PBE0-D3(BJ) on r2SCAN+rVV10 geometries run on silicon-rich hydrogenated amorphous silicon nitride (SiN:H) with 13% H (modelled as Si52N56H16), reaction Si-H + H2 → Si-H + H2 of one molecule with one Si-H bond, at one 1.5 Å bond picked for a low transition state, with the attacked Si bonded to 1 H, 1 N and 2 Si, and the leaving H to 1 Si (remark: the glass is a bond-switching model; the search may have missed a lower form) finished: calculated gap of the cell at Γ (in the product) = 4.09 eV
LAK on r2SCAN geometries run on hexagonal ZnO (P63mc) with Mn substituting for 6.25% of the Zn atoms (2.6×10²¹ cm⁻³), periodic dopants in charge state q = 0, undoped lattice parameters from r2SCAN, w/o SOC (remark: not checked against measurements; the valence band edge is ill-defined) finished: calculated mean energy of the second-lowest majority-spin impurity band in the gap (above the valence band edge) = 0.87 eV, calculated bottom of the second-lowest majority-spin impurity band in the gap (above the valence band edge) = 0.58 eV, calculated top of the second-lowest majority-spin impurity band in the gap (above the valence band edge) = 1.12 eV, filling of the second-lowest majority-spin impurity band in the gap = 100 %, share on Mn of the second-lowest majority-spin impurity band in the gap = 68 %, share on Mn's neighbors of the second-lowest majority-spin impurity band in the gap = 23 %
r2SCAN ΔSCF run on baddeleyite-type HfO2, lanthanum on the hafnium site next to a hydrogen interstitial (La_Hf–H_i), charge -2, atom: Hf with 7 O at 1.98 to 2.33 Å and 1 H at 2.10 Å, 2.1 Å from the defect (remark: such values missed their lab check, which had only other elements; the frozen core may make Hf's shifts 10 to 20% too large) finished: core-level Hf 4f binding-energy shift (relative to the perfect crystal) = -0.68 eV, initial-state part of the Hf 4f shift (relative to the perfect crystal) = -0.55 eV, final-state (screening) part of the Hf 4f shift (relative to the perfect crystal) = -0.13 eV
r2SCAN+rVV10 run on short-circuited TiN(111)/Pca2_1-Hf0.5Zr0.5O2(001)/TiN(111) heterostructure with each electrode terminated by its Ti plane, ordered-alloy film 8 cation planes thick, rock-salt TiN strained to match it, abrupt single-domain model, polarization from the cubic fluorite reference, top interface with Pt taking the metal sites of the electrode's first plane, P pointing away from the top interface (remark: not checked against measurements; an electrode reconstructed; the film became distorted at an interface) finished: out-of-plane zero-field polarization of the structure in the film's middle (counted from cubic fluorite) = 29.4 μC/cm², electric displacement field in the film's middle = 24.0 μC/cm², out-of-plane strain in the film's middle (relative to the bulk at the same in-plane lattice) = 0.7 %
r2SCAN+rVV10 run on a free-standing (01-12) film of 8 cation layers cut from α (corundum, R-3c) Al2O3, indexed on a 4.8 × 4.8 × 13.0 Å cell, with 1 × (O replaced by 2 Cl) on each face per 24 Å² cell (remark: not checked against measurements) finished: mean bond length of O bound to 4 cations (at the surface) = 1.90 Å, mean Bader charge of O bound to 4 cations (at the surface) = -1.69 e
harmonic transition-state theory on rev-vdW-DF2 run on reaction AlCpI* → Al(Cp)* + I* on Al/Cu-terminated η2-CuAl(001) (axes b < c < a) (remark: this method missed its lab check on barriers) finished: log10 of the backward rate constant in s⁻¹ (300 °C, per site at unit coverages) = 8.6
rev-vdW-DF2 run on clean rhenium (0001) surface, ordered monolayer of the carboxylic acid C9H18O2 (R-COOH → RCOO* + ½ H2, R = octyl), 3.81 × 10¹⁴ molecules/cm², 1 per cell (remark: not checked against measurements) finished: reaction energy per molecule (from the uncoated surface and the gas, negative if favourable) = -2.05 eV, reaction energy per area (from the uncoated surface and the gas, negative if favourable) = -7.8 eV/nm², work function of the uncoated surface = 5.29 eV
HSE06 on r2SCAN geometries run on a-In-Ga-O (cation ratio In:Ga = 1:1), Ga atom (bonded to 4 O; 3.93 Å from the defect) at an O vacancy holding two H (charge 0; as two H on metals; the missing O was bonded to 2 In and 2 Ga; nearest metals Ga at 2.2 Å, Ga at 2.2 Å, In at 2.3 Å, In at 2.8 Å and In at 3.4 Å) (remark: such values missed their lab check; a learned potential made the glass) finished: quadrupole coupling C_Q of ⁷¹Ga = 10.4 MHz
HSE06 hybrid DFT run on missing O atom near the interface of amorphous ZrO2 with amorphous Al2O3, within non-crystalline Al2O3, 0.1 Å from interface no. 1 (remark: one site in one model; the glass itself may hold the carrier; this method missed its lab check) finished: transition level above valence band of amorphous ZrO2 (0/-1) = 4.66 eV
rev-vdW-DF2 run on (0001) surface of β-Si3N4 bearing 6.0 NH2 and 6.0 NH per square nanometer, band of the N-H stretch of weakly hydrogen-bonded NH bonded to two Si (3 modes per cell) at the reacting site before the step N-H* + HfBr4 → N-HfBr3* + HBr, 1.5 nm² surface cell finished: mean length of the stretching bonds = 1.032 Å
harmonic transition-state theory on rev-vdW-DF2 run on the reaction Al(CH3)3* → Al(CH3)2* + CH3* on Al-terminated θ-CuAl2(001) precovered with 1.1 iPr-amd per nm², 1.83 nm² cell, iPr-amd: N,N'-diisopropylacetamidinate (remark: this method missed its lab check on clean surfaces' barriers) finished: log10 of the forward rate constant in s⁻¹ (200 °C) = 8.6, log10 of the forward rate constant in s⁻¹ (300 °C) = 9.2, log10 of the forward rate constant in s⁻¹ (400 °C) = 9.6, log10 of the backward rate constant in s⁻¹ (300 °C, per site at unit coverages) = 7.2, log10 of the reaction probability per collision from the gas (300 °C, if the layer doesn't block it) = -0.6
DD-RSH-CAM run on ordered In0.75Al0.25As in P-43m, niobium on the indium site (NbIn), alloy with an ordered atomic arrangement finished: distance from the Nb atom to its nearest neighbour, As (charge +2) = 2.48 Å, displacement of the Nb atom from the lattice site (charge +2) = 0.02 Å, distance from the Nb atom to its nearest neighbour, As (charge +1) = 2.52 Å, displacement of the Nb atom from the lattice site (charge +1) = 0.02 Å
r2SCAN+rVV10 run on slab model of the orthorhombic Pca21 Hf0.5Zr0.5O2 (111) surface (free-standing, 10 cation layers), Ps along c, interleaved Hf and Zr atomic layers, nothing adsorbed (remark: not checked against measurements) finished: polar displacement in the film's middle as a share of the bulk's (along the bulk's direction) = 76 %, polar displacement of the cations relative to the anions in the film's middle (in-plane magnitude) = 0.224 Å, polar displacement of the cations relative to the anions in the film's middle (toward the positive face) = 0.059 Å
r2SCAN+rVV10 run on ZnO (wurtzite), Cd content 25% of cation sites, single-domain (0001) epitaxial film, 0% biaxial strain, alloy modeled by one Zn36Cd12O48 SQS (remark: this method missed its lab check) finished: piezoelectric constant d33,f of a clamped film (along its normal) = 7.89 pm/V
LAK ΔSCF on r2SCAN geometries run on a-In-Zn-O (cation ratio In:Zn = 5:1), O atom (neighbours In at 2.10 Å (which has 5 O), In at 2.22 Å (6 O), In at 2.28 Å (6 O), In at 2.31 Å (5 O); 2.45 Å from the defect) at an O vacancy holding one H (charge +1; as H on metal; the missing O was bonded to 3 In and 1 Zn; nearest metals In at 1.8 Å, In at 2.0 Å, Zn at 2.2 Å, In at 2.4 Å and In at 3.4 Å) (remark: not checked against measurements; a learned potential made the glass; includes a lasting rearrangement of the glass; without the cell's charged background, about 0.2 eV higher per unit of positive charge) finished: core-level O 1s binding-energy shift (relative to its element's mean in the defect-free film) = 0.02 eV
GGA-PBEsol run on polar orthorhombic (Pca21) Hf0.5Zr0.5O2 with Ho on 12.5% of the cation sites and compensating vacancies on 3.12% of the O sites, fully relaxed (zero stress), one Hf14Zr14Ho4O62 SQS realization, single ferroelectric domain, Voigt axes 1 ∥ long lattice vector and 3 ∥ P counted from fluorite (remark: not checked against measurements; functionals disagree widely) finished: piezoelectric constant d33 = -1.2 pm/V, piezoelectric constant d33,f of a clamped film (along c) = -1.52 pm/V
r2SCAN+rVV10 run on freestanding (111)-oriented cubic fluorite CeO2 (Fm-3m) film 6 cation layers thick, 1 Zr_Ce in a bare 1×2 cell of 102 Å², dopants in the first cation layer (remark: this method missed its lab check) finished: segregation energy from the film's middle (negative if favorable) = 0.147 eV per Zr
rev-vdW-DF2//r2SCAN+rVV10 run on initially bare ZrN(100), after replacing 2.4 N per nm² by 2 O each, 0.84 nm² cell (remark: a rebuilt layer, which a real surface needn't reach) finished: work function = 3.56 eV, change in work function from the unmodified surface = 0.84 eV
r2SCAN meta-GGA run on amorphous In-Zn oxide (In:Zn = 1:5), O atom (bonded to 1 In and 3 Zn; 3.94 Å from the defect) at an O vacancy holding one H (charge +1; as H on metal; the missing O was bonded to 1 In and 3 Zn; nearest metals Zn at 2.1 Å, Zn at 2.2 Å, Zn at 2.4 Å, In at 2.4 Å and Zn at 3.1 Å) (remark: not checked against measurements; a learned potential made the glass; without the cell's charged background, about 0.2 eV higher per unit of positive charge; with the core hole its sign may differ) finished: initial-state O 1s binding-energy shift (relative to its element's mean in the defect-free film) = -0.39 eV, initial-state O 1s binding-energy shift (relative to the same atom without the defect) = 0.25 eV
PBEsol on HSE06 geometries run on wurtzite AlN in P6_3mc, boron on the aluminum site next to silicon on the aluminum site (BAl–SiAl), charge 0, spin 1/2, about C1 symmetry, nucleus: Si with 4 N at 1.69 to 1.80 Å, part of the defect, 3.78 Å from the atom with the most spin finished: net spin on the atom (in its Voronoi cell) = 0.002 electrons
r2SCAN meta-GGA run on Mn at the coincidence interface of Cu(111) with Mo(110), substituting on the most open Cu site, one solute atom per 1.11 nm², matched at 10:8 surface cells, rotated by 5.3°, Mo strained by 0.3% and -1.7% (remark: not checked against measurements; an idealized interface, with no sites tried inside the Mo) finished: segregation energy from a substitutional site in bulk Cu (negative if bound) = -0.14 eV
RPBE//rev-vdW-DF2 run on CH3CCHC adsorbed on the Al-terminated Ni2Al3(10-11) surface (remark: the same calculation in rev-vdW-DF2 missed its lab check) finished: formation energy (against CH4(g) and H2(g)) = 4.56 eV
HSE06 ΔSCF run on model structure 3 for the SiO2-on-Si(001) system, Si atom (bonded to 4 Si at 2.45 to 2.50 Å; 1.7 Å from the defect's centre; 3.4 Å into the Si from the interface) at a Si vacancy with added H (charge -1; 3.0 Å into the Si from the interface) in a stack (remark: atoms' shifts narrowly missed their lab check; one small model of the interface; atoms move off their sites; the frozen core made Si's shifts 12% too large in test molecules) finished: core-level Si 2p binding-energy shift (relative to the mean line inside the Si without the defect) = -0.33 eV
PBE0-D3(BJ)/SMD//B3LYP-D4 run on the aqueous cleavage of the Si-H bond of SiH2(NH2)-H (a cluster model of hydrogen-rich nitride or polysilazane) by water, 3 further explicit waters, in pure water, associative path (remark: this method missed its lab check) finished: Gibbs energy of the reactant complex relative to the separated reactants (25 °C) = 10.8 kJ/mol, Gibbs energy of the first transition state relative to the separated reactants (Si-O forms and 4 H transfers, 25 °C) = 59.4 kJ/mol, Gibbs energy of the intermediate relative to the separated reactants (adduct, 25 °C) = -13.4 kJ/mol, Gibbs energy of the second transition state relative to the separated reactants (Si-H breaks and 2 H transfers, 25 °C) = 77.2 kJ/mol, Gibbs energy of the product complex relative to the separated reactants (25 °C) = -84.0 kJ/mol